Within DD-r²SCAN, a complex of a missing Ga atom and F in an interstitial position (v_Ga–F_i) in gallium nitride GaN (spin magnetic moments of 1 and 2 μB in charge states +1 and 0, respectively) (remark: the spin is unsure; may be a broken-symmetry spin state; the same atoms are lower as another defect; other motions may carry the capture; such barriers missed their lab check, and real ones can be far lower) is found to have a Marcus barrier for electron capture in charge state +1 of 1.10 eV. Within r2SCAN, a complex of Au at a substitutional site and Ga at a substitutional site (Au_Si–Ga_Si) in Si (spin magnetic moments of 2 and 1 μB in charge states 0 and -1, respectively) (remark: the spin is unsure; such barriers missed their lab check, and real ones can be far lower) is found to have a Marcus barrier for electron capture in charge state 0 of 0.07 eV and a nonradiative hole capture barrier in the Marcus approximation, charge state -1 before capture of 0.35 eV. Within HISS, a substitutional Ir impurity at the Zr site (Ir_Zr) in monoclinic ZrO2 (spin magnetic moments of 1 and 0 μB in charge states 0 and -1, respectively) (remark: the host also self-traps holes; such barriers missed their lab check, and real ones can be far lower) is found to have a nonradiative hole capture barrier in the Marcus approximation, charge state -1 before capture of 1.37 eV.